| Crystal | Space group | System | Functional | Remark | Result |
|---|---|---|---|---|---|
| BaLa2O4 | Fd-3m | vanadium at the lanthanum position | r2SCAN with HSE06 band edges | further charges may be stable | number of unpaired electrons in the +2 charge state 0.00; number of unpaired electrons in the +1 charge state 1; number of unpaired electrons in the 0 charge state 2; number of unpaired electrons in the -1 charge state 3; number of unpaired electrons in the -3 charge state 3 |
| SrCa5S6 | C2/m | sulfur self-interstitial (S(i)) | r2SCAN with HSE06 band edges | - | number of unpaired electrons in the +1 charge state 1; number of unpaired electrons in the 0 charge state 0.00; number of unpaired electrons in the -2 charge state 0.00 |
| Y(SeO3)F | P21/m | oxygen self-interstitial (O(i)) | r2SCAN with HSE06 band edges | - | number of unpaired electrons in the 0 charge state 0.00; number of unpaired electrons in the -1 charge state 1; number of unpaired electrons in the -2 charge state 0.00 |
| chalcopyrite AgGaSe2 | - | silver-on-gallium antisite (Ag(Ga)) | r2SCAN+rVV10 with HSE06 band edges | further charges may be stable | number of unpaired electrons in the -1 charge state 1; number of unpaired electrons in the -2 charge state 0.00 |
| AgMgAsO4 | I-4 | silver vacancy defect (Vac(Ag)) | r2SCAN with HSE06 band edges | further charges may be stable | number of unpaired electrons in the 0 charge state 1; number of unpaired electrons in the -1 charge state 0.00 |
| C15H15NSe2 | P-1 | phosphorus at the nitrogen position (P(N)) | r2SCAN+rVV10 with HSE06 band edges | - | number of unpaired electrons in the +1 charge state 1; number of unpaired electrons in the 0 charge state 0.00; number of unpaired electrons in the -1 charge state 1 |
| RbBiCr4O14 | P21/c | interstitial hydrogen (H(i)) | r2SCAN with HSE06 band edges | - | number of unpaired electrons in the +1 charge state 0.00; number of unpaired electrons in the 0 charge state 1 |
| Sr5P8 | C2/m | sulfur at the phosphorus position (S(P)), lattice site 4i, frac. coords [0.29, 0, 0.74] | r2SCAN+rVV10 with HSE06 band edges | - | number of unpaired electrons in the +1 charge state 0.00; number of unpaired electrons in the 0 charge state 1; number of unpaired electrons in the -1 charge state 0.00 |